First-principles data

| crystal | space group | case | functional | remark | result |
|---|---|---|---|---|---|
| orthorhombic MoPd5CuAg | Fmm2, #42 | - | optB86b-vdW | doubtful: it includes the strain energy of another functional's geometry | mixing energy relative to MoPd5Ag2 and MoPd5Cu2 in the I4/mmm structure 16.39 meV/atom |
| rhombohedral Al2B4N5P | R3, #146 | - | PBEsol+D3 | - | hole conductivity effective mass (directional harmonic mean) 1.321 m_e |
| hexagonal yttrium disilicide | - | - | HISS | - | N(E) within ~0.4 eV of EF 0.452 states/eV per atom |
| Sr2CuO2ClI | I4mm | (100) surface, 9.9 Å film | PBEsol | - | calculated E_gap 0.0 eV |